## adsorbate-free Cu(100), surface Cu atom (bonded to H and 8 Cu, and to Si of the adsorbate; 0.1 Å above the adsorbate-free surface's top heavy atom; one of 4 alike) beside reacted Si2H6 (split into 2 × SiH3 (on Cu)), 0.99 nm⁻² coverage
RPBE ΔSCF on r2SCAN+rVV10 geometries results
remark: its lab check passed, but had no case like this; other products may be lower
Cu 2p3/2 BE (vs. EF, one-point calibration to experiment): 933.03 eV
XPS chemical shift of Cu 2p3/2 from the substrate component: 0.22 eV